First-principles data

formula	symmetry	case	theory	result
rhombohedral CaRuPb2O6	R3	R3-type order, 43% pairs of dissimilar atoms	HISS	magnetic moment per atom 0.20 μB/atom
cubic Pt7Ni	Fm-3m	-3% [111] uniaxial strain	WC	calculated band gap 0.00 eV
antifluorite dimagnesium carbide	-	+2% [111] uniaxial strain	HSE	calculated band gap 1.38 eV
YLu5Ru4Ni2	I4/mmm	-	BEEF-vdW	DOS within ~0.4 eV of E_F 0.583 states/eV per atom